{"compound": "Mg5S3SeTe", "space_group": "#44", "system": "P = 2 GPa", "method": "GGA-PBEsol", "volume [Å³ per atom]": 24.2}